| Formula | Case | Method | Remark | O K-edge XANES onset energy at σ = 0.25 Mb [eV] | O K-edge absorption centroid position in the 528–548 eV window [eV] | O K-edge XANES peak energy (peak 1 of 2) [eV] | Photon energy of O K-edge absorption peak 2 of 2 [eV] |
|---|---|---|---|---|---|---|---|
| amorphous InGaZnO4 | O atom (of a hydroxyl; neighbours Ga at 2.00 Å (which has 5 O), In at 2.28 Å (5 O); H at 0.982 Å; 0.98 Å from the defect) at interstitial H (charge +1; as a hydroxyl; nearest metals Ga at 2.4 Å, In at 2.6 Å, Ga at 2.8 Å, Ga at 2.9 Å and Zn at 3.0 Å), 1 eV broadening, energy scale calibrated to ZnO's measured peak | LAK with a full core hole on r2SCAN geometries | such values missed their lab check; a learned potential made the glass; includes a lasting rearrangement of the glass | 533.29 | 539.23 | 535.3 | 537.9 |